DFT results

We ran LDA on nickel orthosilicate in Fd-3m, cubic and found that its magnetic moment is 0.57 Bohr magnetons per atom.
We ran r²SCAN+D3(BJ) on BaIrSbO6(11-20) surface in P312, trigonal (5.3 Å film) and found that its magnetic moment is 0.00 Bohr magnetons per atom.
We ran r2SCAN on a (0001) surface slab of MgFe6Ge4 (about 13 Å thick (on the ordered crystal's own axes), with Sn for the outermost Ge) and found that its magnetic moment is 1.27 Bohr magnetons per atom.
We ran r²SCAN+rVV10 on copper molybdate(110) surface in Cmcm, orthorhombic (9.6 Å film) and found that its magnetic moment is 0.17 Bohr magnetons per atom.
When Co3Cu(110) surface in P4/mmm, tetragonal (3.5 Å film) is calculated with r2SCAN, the magnetic moment is 1.45 Bohr magnetons per atom.
When Rh21Ni2Pt in Immm, orthorhombic is calculated with PBEsol, the magnetic moment is 0.13 Bohr magnetons per atom.
When a (100) surface slab of Mn2AlSi (about 8 Å thick (on the ordered crystal's own axes), with Zn for the outermost Al) is calculated with PBEsol, the magnetic moment is 1.17 Bohr magnetons per atom.
When LaCu2F6(110) surface in C2/m, monoclinic (11.1 Å film) is calculated with HSE06, the magnetic moment is 0.11 Bohr magnetons per atom.
We ran rMS-RPBEl on Ca2CoTeO6(010) surface in P2_1/c, monoclinic (8.4 Å film) and found that its magnetic moment is 0.37 Bohr magnetons per atom.
When Mg2Sc2Co in I4/mmm, tetragonal is calculated with PBEsol, the magnetic moment is 0.12 Bohr magnetons per atom.
We ran r2SCAN on MnScBiFeO6 in R3 and found that its magnetic moment is 0.70 Bohr magnetons per atom.
When RuCoRh in Pmm2, orthorhombic is calculated with r2SCAN, the magnetic moment is 0.75 Bohr magnetons per atom.
We ran AM05 on Ti3In in Fm-3m and found that its magnetic moment is 0.35 Bohr magnetons per atom.
When a (110) surface slab of ErPd2Sn (about 9 Å thick, with La for the outermost Er) is calculated with PBEsol (remark: doubtful), the magnetic moment is 0.33 Bohr magnetons per atom.
We ran r2SCAN on Ti2Pt3Zn(100) surface in C2/m, monoclinic (4.1 Å film) and found that its magnetic moment is 0.04 Bohr magnetons per atom.
We ran r²SCAN+D3(BJ) on TiVRuSn in F-43m, cubic and found that its magnetic moment is 0.75 Bohr magnetons per atom.
We ran LDA on TiV2Mn(100) surface in Immm, orthorhombic (7.3 Å film) and found that its magnetic moment is 0.41 Bohr magnetons per atom.
When Nb2Mn2FeAl in Cmcm is calculated with MS1, the magnetic moment is 0.60 Bohr magnetons per atom.
When the (10-10) surface of ZrNbMn4 in P-3m1 (12.5 Å film) is calculated with PBEsol (remark: doubtful), the magnetic moment is 0.10 Bohr magnetons per atom.
We ran HSE06 on MnFeB2(010) surface in Amm2, orthorhombic (5.8 Å film) and found that its magnetic moment is 1.42 Bohr magnetons per atom.
When ZrFePd4 in F-43m, cubic is calculated with LDA, the magnetic moment is 0.54 Bohr magnetons per atom.
When a (100) surface slab of MnAl3 (about 9 Å thick) is calculated with r2SCAN, the magnetic moment is 0.56 Bohr magnetons per atom.
We ran r²SCAN+rVV10 on MgVCo2(110) surface in P4/mmm, tetragonal (8.1 Å film) (remark: doubtful) and found that its magnetic moment is 0.25 Bohr magnetons per atom.
When a (100) film of Ti2NbC (about 10 Å thick (on the ordered crystal's own axes), with Cr for the outermost Ti) is calculated with HSE06, the magnetic moment is 0.43 Bohr magnetons per atom.